{"compound": "ZrV2Ge2", "space_group": "P4/mbm", "method": "AM05", "density of electronic states g(E) within roughly 0.4 eV on either side of the Fermi level [states/eV per atom]": 0.688}
{"compound": "D019 Mg3Y", "space_group": "P63/mmc", "system": "Mn_Mg center, 1 in 18", "method": "PBEsol+SOC", "density of electronic states g(E) within roughly 0.4 eV on either side of the Fermi level [states/eV per atom]": 0.816, "total spin moment ms of the cell [Bohr magnetons]": 3.533, "maximum local spin moment [Bohr magnetons]": 3.800, "maximum absolute m_orb over all atomic sites [Bohr magnetons]": 0.014}
{"compound": "D019 WIr3", "system": "N_i^0 center, 24-atom cell", "method": "DFT (PBEsol)", "density of electronic states g(E) within roughly 0.4 eV on either side of the Fermi level [states/eV per atom]": 0.596}
{"compound": "Ca2Pd4CuAs3", "space_group": "P-4m2", "method": "HISS", "density of electronic states g(E) within roughly 0.4 eV on either side of the Fermi level [states/eV per atom]": 0.355}
{"compound": "SrTiVO5", "space_group": "C2/c", "system": "Ti_V^0 center, 32-atom cell", "method": "DFT (r2SCAN)", "density of electronic states g(E) within roughly 0.4 eV on either side of the Fermi level [states/eV per atom]": 0.165, "spin polarisation of the electronic states near the Fermi level [%]": 85.79, "total spin moment ms of the cell [Bohr magnetons]": 3}
{"compound": "HfPd2Cu", "space_group": "P4/mmm", "system": "Vac_Pd^0 center, 32-atom cell", "method": "DFT (r2SCAN)", "density of electronic states g(E) within roughly 0.4 eV on either side of the Fermi level [states/eV per atom]": 0.328}
{"compound": "Ba2SrIn", "space_group": "P4mm", "system": "Ca_Ba center (12-fold site), 1 in 16", "method": "HISS", "density of electronic states g(E) within roughly 0.4 eV on either side of the Fermi level [states/eV per atom]": 0.956}
{"compound": "Pt4CuAl3", "space_group": "C2/m", "method": "DFT (r2SCAN)", "density of electronic states g(E) within roughly 0.4 eV on either side of the Fermi level [states/eV per atom]": 0.223}
{"compound": "UAsSb", "space_group": "P4/nmm", "method": "DFT (r2SCAN)", "density of electronic states g(E) within roughly 0.4 eV on either side of the Fermi level [states/eV per atom]": 0.890, "maximum local spin moment [Bohr magnetons]": 1.993}
{"compound": "Y8Te", "space_group": "P-62m", "system": "Bi_Y center (12-fold site), 1 in 24", "method": "hybrid DFT (HSE06)", "density of electronic states g(E) within roughly 0.4 eV on either side of the Fermi level [states/eV per atom]": 0.831}
{"compound": "Pd3In7", "space_group": "Im-3m", "system": "Hf_In center (7-fold site), 1 in 28", "method": "DFT (LDA)", "density of electronic states g(E) within roughly 0.4 eV on either side of the Fermi level [states/eV per atom]": 0.271}
{"compound": "Ta5GaB2", "space_group": "Fmmm", "system": "C substituting for B, 1 in 8", "method": "optB86b-vdW", "density of electronic states g(E) within roughly 0.4 eV on either side of the Fermi level [states/eV per atom]": 0.446}